Simulation summary

We ran r²SCAN on HSE06 geometries on La on Zr's site next to N on O's site in monoclinic ZrO2 (space group P21/c) (charge -1, spin 1/2, on the O site with 4 Zr at a mean 2.21 Å, about C1 symmetry, nucleus: Zr with 6 O at 2.06 to 2.26 Å and 1 N at 2.28 Å, 2.28 Å from the atom with the most spin) (remark: this charge is never the stable one; the isotropic part is numerically unsure by about 3 MHz; the isotropic part lacks core polarization; in a test radical the isotropic part was over 25% off the all-electron value) and found that its isotropic hyperfine parameter a for zirconium-91 is 11.0 MHz.